Calculated properties

Task: estimate the DFT (r2SCAN) result for ordered Hf0.6Zr0.4N (C2/m).
Answer: formation energy -2.00 eV per atom

Q: What does DFT (PBEsol) give for Cr3NiN (P-4m2)?
A: The bulk modulus is 284 GPa.